Compound & Symmetry & Case & Theory & Remark & Result \\
\hline
cubic SrNbO3 & - & - & DFT-r2SCAN & doubtful & density of states within about 0.2 eV of the Fermi energy 0.232 states/eV per atom \\
α-NiS & P63/mmc & -1.2% biaxial strain in the (0001) plane & DFT-PBE & - & density of states within about 0.2 eV of the Fermi energy 0.649 states/eV per atom; average Fermi velocity 3.432 10⁵ m/s; ΔE vs. the undeformed cell 2.646 meV atom⁻¹; mean in-plane normal stress in the tension-positive convention -2.741 GPa \\
Ti2ZrMoC4 & C2/m & - & DFT-r2SCAN & - & density of states within about 0.2 eV of the Fermi energy 0.327 states/eV per atom \\
Cu2TlSe2 & I4/mmm & keeping the Ag2TlSe2 lattice & TPSS & - & density of states within about 0.2 eV of the Fermi energy 0.676 states/eV per atom \\
1T-rhodium ditelluride & - & - & PBE+D3(BJ) & - & density of states within about 0.2 eV of the Fermi energy 0.535 states/eV per atom \\
Co2PdNi & R-3m & - & DFT-PBEsol & - & density of states within about 0.2 eV of the Fermi energy 1.192 states/eV per atom; spin polarisation near the Fermi level -63.93 %; maximum local spin moment 1.748 μB \\
CoPtAl2 & P4/mmm & - & LDA (VWN) & - & density of states within about 0.2 eV of the Fermi energy 0.514 states/eV per atom; average Fermi velocity 4.317 10⁵ m/s; spin polarisation near the Fermi level -8.26 %; maximum local spin moment 0.559 μB \\
Pb2CdSn2Te5 & P4mm & - & DFT-PBEsol & doubtful & density of states within about 0.2 eV of the Fermi energy 0.301 states/eV per atom \\